{"compound": "Pb3Sn", "space_group": "No. 122", "method": "HSE06 hybrid DFT", "remark": "doubtful: the cell and its end members may not have kept one structure", "ΔH_mix from the I41/amd end members Sn and Pb [meV/atom]": 2.932}